First-principles data

formula  method  remark  electron Schottky barrier [eV]  hole Schottky barrier [eV]
hexagonal CrSb (10-10) deposited on hexagonal MoS2 (0001)  r2SCAN+rVV10 with HSE06 band edges  this method failed a lab check: a barrier's change between two metals on one substrate  0.750  0.696
cubic LaPd3 (111) deposited on hexagonal AlN (10-10)  r2SCAN+rVV10 with HSE06 band edges  this method failed a lab check: a barrier's change between two metals on one substrate  3.31  2.33